| Compound | Method | Result |
|---|---|---|
| hexagonal BeO(101̄0) with a tetragonal Si₃Ge(210) [diamond structure (310)] overlayer | r2SCAN+rVV10 with HSE06 band edges | Ev(film) - Ev(substrate) 3.75 eV; Ec(film) - Ec(substrate) -5.02 eV |
| orthorhombic SrNbO₃(010) on a hexagonal Mg(0001) substrate, fit 2 | r2SCAN+rVV10 | interface separation energy 1.03 J m-2; smallest cross-interface atomic separation 2.12 angstrom; ΔΦ (film relative to the substrate) -1.86 eV |